1. alpha-Al₂O₃ (R-3c), P_O, BTE-RTA, T = 300 K, q = -1, n_def = 1e20 cm⁻³, carrier-phonon scattering not included: HSE06 (partly with r2SCAN force constants) + T-matrix and Boltzmann transport (remark: the same calculation in r2SCAN missed its lab check on dopants that give free carriers; the defect's scattering is probably a little low) vibrational frequency below which modes carry 50% of the phonon heat flux 3.9 THz, cutoff phonon mean free path for 50% accumulation of κ_lat 59 nm
2. zincblende BAs, Mo_B, BTE-RTA, T = 300 K, q = -1, n_def = 1e20 cm⁻³, carrier-phonon scattering not included: HSE06 (partly with r2SCAN force constants) + T-matrix and Boltzmann transport (remark: the same calculation in r2SCAN missed its lab check on dopants that give free carriers; from a small supercell, whose images affect the defect strongly) vibrational frequency below which modes carry 50% of the phonon heat flux 3.3 THz, cutoff phonon mean free path for 50% accumulation of κ_lat 180 nm
3. rutile SnO2 (P42/mnm), V on Sn's site, charge +1, no free-carrier scattering, 1e20 defects/cm³, 300 K, relaxation-time approximation: PBEsol (partly with r2SCAN force constants) + T-matrix and Boltzmann transport (remark: the same calculation in r2SCAN missed its lab check on dopants that give free carriers; the defect's scattering is probably a little low; the change in the bonds probably reaches beyond the atoms calculated) vibrational frequency below which modes carry 50% of the phonon heat flux 2.7 THz, cutoff phonon mean free path for 50% accumulation of κ_lat 56 nm
4. cubic GaAs, O_As, BTE-RTA, T = 300 K, q = +1, n_def = 1e20 cm⁻³, carrier-phonon scattering not included: HSE06 (partly with r2SCAN force constants) + T-matrix and Boltzmann transport (remark: the same calculation in r2SCAN missed its lab check on dopants that give free carriers; the defect's scattering is probably a little low) vibrational frequency below which modes carry 50% of the phonon heat flux 1.4 THz, cutoff phonon mean free path for 50% accumulation of κ_lat 160 nm
5. zinc-blende BP (F-43m), W on B's site, charge +1, 2 unpaired electrons, no free-carrier scattering, 1e20 defects/cm³, 300 K, relaxation-time approximation: HSE06 (partly with r2SCAN force constants) + T-matrix and Boltzmann transport (remark: the same calculation in r2SCAN missed its lab check on dopants that give free carriers; leaves out scattering by the defect's spin or reorientation; from a small supercell, whose images affect the defect strongly) vibrational frequency below which modes carry 50% of the phonon heat flux 6.1 THz, cutoff phonon mean free path for 50% accumulation of κ_lat 77 nm
6. zinc-blende AlAs (F-43m), Ge on Al's site, charge +1, no free-carrier scattering, 1e20 defects/cm³, 300 K, relaxation-time approximation: r2SCAN + T-matrix and Boltzmann transport (remark: this method missed its lab check on dopants that give free carriers; the defect's scattering is probably a little low) vibrational frequency below which modes carry 50% of the phonon heat flux 2.1 THz, cutoff phonon mean free path for 50% accumulation of κ_lat 250 nm
7. β-SiC, Cd_Si, charge state +1, 3 unpaired electrons, free-carrier scattering neglected, defect concentration 1 × 10²⁰ cm⁻³, T = 300 K, RTA: PBEsol (partly with r2SCAN force constants) + T-matrix and Boltzmann transport (remark: the same calculation in r2SCAN missed its lab check on dopants that give free carriers; the defect's scattering is probably a little low; leaves out scattering by the defect's spin or reorientation; may not be converged in the phonon mesh; from a small supercell, whose images affect the defect strongly; sensitive to a small gap between the defect's levels) vibrational frequency below which modes carry 50% of the phonon heat flux 2.9 THz, cutoff phonon mean free path for 50% accumulation of κ_lat 220 nm
8. alpha-Ga₂O₃ (R-3c), P_O, BTE-RTA, T = 300 K, q = -1, n_def = 1e20 cm⁻³, carrier-phonon scattering not included: r2SCAN + T-matrix and Boltzmann transport (remark: this method missed its lab check on dopants that give free carriers; the defect's scattering is probably a little low) vibrational frequency below which modes carry 50% of the phonon heat flux 2.3 THz, cutoff phonon mean free path for 50% accumulation of κ_lat 60 nm
9. bixbyite In₂O₃ (Ia-3), Fᵢ, BTE-RTA, T = 300 K, q = -1, n_def = 1e20 cm⁻³, carrier-phonon scattering not included: r2SCAN + T-matrix and Boltzmann transport (remark: this method missed its lab check on dopants that give free carriers; the defect's scattering is probably a little low) vibrational frequency below which modes carry 50% of the phonon heat flux 1.5 THz, cutoff phonon mean free path for 50% accumulation of κ_lat 120 nm
10. diamond cubic Si (Fd-3m), N on Si's site, charge +1, no free-carrier scattering, 1e20 defects/cm³, 300 K, relaxation-time approximation: HSE06 (partly with r2SCAN force constants) + T-matrix and Boltzmann transport (remark: the same calculation in r2SCAN missed its lab check on dopants that give free carriers) vibrational frequency below which modes carry 50% of the phonon heat flux 1.9 THz, cutoff phonon mean free path for 50% accumulation of κ_lat 1300 nm
11. periclase (MgO), Mn_Mg, charge state 0, 5 unpaired spins, defect concentration 1e20 cm⁻³, at 300 K in the relaxation time approximation: HSE06 (partly with r2SCAN force constants) + T-matrix and Boltzmann transport (remark: the same calculation in r2SCAN missed its lab check; leaves out scattering by the defect's spin or reorientation) vibrational frequency below which modes carry 50% of the phonon heat flux 6.3 THz, cutoff phonon mean free path for 50% accumulation of κ_lat 31 nm
12. diamond-cubic Ge (Fd-3m), Sb_Ge, BTE-RTA, T = 300 K, q = +1, n_def = 1e20 cm⁻³, carrier-phonon scattering not included: HSE06 (partly with r2SCAN force constants) + T-matrix and Boltzmann transport (remark: the same calculation in r2SCAN missed its lab check on dopants that give free carriers) vibrational frequency below which modes carry 50% of the phonon heat flux 1.3 THz, cutoff phonon mean free path for 50% accumulation of κ_lat 630 nm